First-principles data

CmSF in P4/nmm was studied in DFT-r2SCAN, where its M_tot equals 0.00 μB per formula unit.
Within DFT-r2SCAN, CmO2 in Fm-3m, #225 is found to have a M_tot of 6 μB per formula unit, a net magnetization of 1.76 T and a DOS spin polarization at E_F of 100 %.
Within r2SCAN+U, CmVO3 in Pnma, #62 is found to have a M_tot of 5 μB per formula unit and a net magnetization of 0.99 T.
Within r2SCAN+rVV10, CmI2Br in C2/m, #12 is found to have a M_tot of 0.00 μB per formula unit.
Within r2SCAN+rVV10, Tl3CmCl6 in P21/c, #14 is found to have a M_tot of 7 μB per formula unit and a net magnetization of 0.26 T.
Within DFT-r2SCAN, Rb2CmNb2O7 in Cmcm, #63 is found to have a M_tot of 0.00 μB per formula unit.
Within DFT-r2SCAN, SrCmIO6 in P-31c, #163 is found to have a M_tot of 0.00 μB per formula unit.
CmMoO4Cl in Pc, #7 was studied in DFT-r2SCAN, where its M_tot equals 0.00 μB per formula unit.